## cubic Bi1 O3 Ra1 (Pm-3m, cubic)
DFT-r2SCAN results
density: 9.37 g/cm³
cohesive energy: 4.39 eV/atom
states at Fermi level: 0.165 per eV per atom

## half-Heusler NaMgP
DFT-r2SCAN results
density: 2.06 g/cm³
energy above competing phases: 92 meV/atom
cohesive energy: 2.74 eV/atom

## triclinic Au3 Cl3 F4 (P-1, triclinic)
r²SCAN+rVV10 results
density: 6.47 g/cm³
energy above competing phases: 36 meV/atom
cohesive energy: 2.69 eV/atom

## rhombohedral Ir3 Sn1 Zr2 (R-3m, rhombohedral)
DFT-r2SCAN results
density: 13.68 g/cm³
cohesive energy: 6.65 eV/atom
states at Fermi level: 0.50 per eV per atom

## AcF3 (P63/m)
r²SCAN+rVV10 results
density: 6.49 g/cm³
energy above competing phases: 94 meV/atom
cohesive energy: 6.16 eV/atom
experiment: AcF3 (hexagonal, P-3c1): density 7.88 g/cm³ (298 K)

## hexagonal C1 Nb1 Se1 Ti1 (P6₃mc, hexagonal), nonmagnetic calculation
DFT-PBE results
density: 6.81 g/cm³
cohesive energy: 6.59 eV/atom
states at Fermi level: 0.37 per eV per atom

## orthorhombic Pt₃Si
DFT-PBE results
density: 16.78 g/cm³
energy above competing phases: 29 meV/atom
cohesive energy: 5.80 eV/atom
states at Fermi level: 0.21 per eV per atom
experiment: density 17.19 g/cm³ (β, CFe3 type)

## monoclinic O7 Ti1 V2 (P2₁/m, monoclinic)
r²SCAN+rVV10 results
density: 3.95 g/cm³
energy above competing phases: 41 meV/atom
cohesive energy: 6.20 eV/atom

## Cs2PbNiCl6 (Fm-3m)
r²SCAN+rVV10 results
density: 4.33 g/cm³
energy above competing phases: 20 meV/atom
cohesive energy: 3.48 eV/atom

## rhombohedral N3 W2 (R-3m, rhombohedral)
r²SCAN+rVV10 results
density: 12.49 g/cm³
energy above competing phases: 443 meV/atom
cohesive energy: 6.41 eV/atom
states at Fermi level: 0.33 per eV per atom

## cubic As1 K1 Na1 Rb1 (F-43m, cubic)
DFT-r2SCAN results
density: 3.09 g/cm³
energy above competing phases: 46 meV/atom
cohesive energy: 1.83 eV/atom

## 1:2 ordered perovskite Ba₃MgNb₂O₉
DFT-PBE results
density: 6.06 g/cm³
energy above competing phases: -36 meV/atom
cohesive energy: 6.21 eV/atom
experiment: density 6.211 g/cm³ (hexagonal perovskite, ceramic, X-ray density)

## HfCo2Ni3 (R3m)
DFT-r2SCAN results
density: 10.63 g/cm³
cohesive energy: 5.17 eV/atom

## tetragonal Ag1 F4 Li2 (I4/mmm, tetragonal)
DFT-r2SCAN results
density: 4.01 g/cm³
energy above competing phases: 109 meV/atom
cohesive energy: 3.64 eV/atom

## Mn2BS4 (Fd-3m)
DFT-PBE results
density: 4.22 g/cm³
energy above competing phases: 155 meV/atom
cohesive energy: 4.14 eV/atom
states at Fermi level: 0.55 per eV per atom

## C15b LuMgNi₄
DFT-r2SCAN results
density: 8.87 g/cm³
energy above competing phases: -35 meV/atom
cohesive energy: 4.48 eV/atom
states at Fermi level: 0.69 per eV per atom

## Eu2OI2 (Ibam)
DFT-r2SCAN results
density: 6.19 g/cm³
energy above competing phases: -10 meV/atom
cohesive energy: 4.30 eV/atom
states at Fermi level: 0.06 per eV per atom

## LiDyS2 (R-3m)
vdW-DF3-opt2 results
density: 4.89 g/cm³
energy above competing phases: -33 meV/atom

## trigonal Mn2 N2 Sr1 (P-3m1, trigonal)
DFT-PBE results
density: 5.67 g/cm³
energy above competing phases: 178 meV/atom
cohesive energy: 4.36 eV/atom
states at Fermi level: 0.36 per eV per atom

## Cl2O (I41/amd)
rev-vdW-DF2 results
density: 2.30 g/cm³
energy above competing phases: 222 meV/atom

## trigonal Mn1 O6 Sb2 (P-31m, trigonal)
r²SCAN+rVV10 results
density: 6.07 g/cm³
energy above competing phases: 45 meV/atom
cohesive energy: 4.62 eV/atom

## CoBe2 (Cmcm)
DFT-r2SCAN results
density: 5.16 g/cm³
cohesive energy: 4.33 eV/atom
states at Fermi level: 0.301 per eV per atom

## RbHgSbSe3 (P21/c)
r²SCAN+rVV10 results
density: 5.79 g/cm³
energy above competing phases: -1 meV/atom
cohesive energy: 2.71 eV/atom

## Li4Rh2ZnPb (I-42d)
DFT-PBE results
density: 7.00 g/cm³
energy above competing phases: 5 meV/atom
cohesive energy: 3.04 eV/atom
states at Fermi level: 0.36 per eV per atom

## rhombohedral Co3 O8 V3 (R-3m, rhombohedral)
DFT-r2SCAN results
density: 5.35 g/cm³
energy above competing phases: 7 meV/atom
cohesive energy: 5.67 eV/atom

## Li5B6C6 (P-31m)
DFT-PBE results
density: 2.06 g/cm³
energy above competing phases: 57 meV/atom
cohesive energy: 5.74 eV/atom
states at Fermi level: 0.22 per eV per atom

## monoclinic Eu1 Ga1 (C2/m, monoclinic)
DFT-PBE results
density: 7.07 g/cm³
energy above competing phases: -10 meV/atom
cohesive energy: 2.78 eV/atom
states at Fermi level: 0.96 per eV per atom

## cubic Hg1 Sn1 Sr2 (Fm-3m, cubic)
DFT-r2SCAN results
density: 6.28 g/cm³
energy above competing phases: -38 meV/atom
cohesive energy: 2.57 eV/atom

## orthorhombic La1 N1 O2 V1 (P2₁2₁2₁, orthorhombic)
DFT-r2SCAN results
density: 6.58 g/cm³
cohesive energy: 6.49 eV/atom

## Ca3Sb2 (P-3m1)
r²SCAN+rVV10 results
density: 3.62 g/cm³
cohesive energy: 3.63 eV/atom

## monoclinic Br3 Se1 W1 (C2/m, monoclinic)
r²SCAN+rVV10 results
density: 6.25 g/cm³
energy above competing phases: -10 meV/atom
cohesive energy: 3.68 eV/atom

## orthorhombic Eu2 In1 (Pnma, orthorhombic)
DFT-PBE results
density: 6.88 g/cm³
energy above competing phases: -14 meV/atom
cohesive energy: 2.44 eV/atom
states at Fermi level: 1.67 per eV per atom